Computed values

Calculations on zincblende Si0.5Ge0.5 in No. 216 with GFN1-xTB (tight binding) yield a volume per atom of 23.1 Å^3/atom.

With PET-OMAD-S (machine-learned potential), we obtain for orthorhombic Pt3NiSi8 in No. 65 (at 5 GPa) a volume per atom of 14.7 Å^3/atom.

Calculations on orthorhombic CoNi3Si8 in No. 65 (+0.5% equibiaxial strain in (001)) with DFT (PBEsol) yield a calculated energy band gap of 0.00 eV.

Calculations on tetragonal VWO5 in No. 107 with PET-MAD-S 1.6 (machine-learned potential) yield a volume per atom of 16.5 Å^3/atom.